tetragonal Sr2ScPt4Zn3 (P-4m2), neutral V_Sc defect, pure-element reservoirs, 40-atom supercell by GGA-PBEsol => defect formation energy 2.6 eV
tetragonal Cs2BiCl5 (I4mm), neutral V_Cs defect, pure-element reservoirs, 32-atom supercell by MACE-MPA-0 (machine-learned potential) => defect formation energy 3.7 eV